Calculated properties

Ge3 Si1 in #156, biaxially strained by -2.25% in the (0001) plane
functional: GGA-PBE
volume: 22.2 Å³/atom

Ge1 Si1 in #1, under an applied pressure of 10 GPa
functional: GFN1-xTB (tight binding)
volume: 18.9 Å³/atom

α-Mg₃Bi₂
functional: GGA-PBE
volume: 28.6 Å³/atom

Sr2ZrTiO6 in Amm2, started as Amm2
functional: MACE-MPA-0 (machine-learned potential)
volume: 13.8 Å³/atom

indium gallium nitride In₃GaN₄ in #156, biaxially strained by +0.5% in the (0001) plane
functional: PET-OMat-S (machine-learned potential)
volume: 15.1 Å³/atom

Pt5InAs in P4/mmm
functional: GGA-PBE
volume: 16.8 Å³/atom

indium lithium oxide InLiO in #12
functional: MACE-MPA-0 (machine-learned potential)
volume: 17.1 Å³/atom

MgZnO2 in R3m, -1.2% uniaxial strain along [11-20]
functional: PET-OMat-S (machine-learned potential)
volume: 12.3 Å³/atom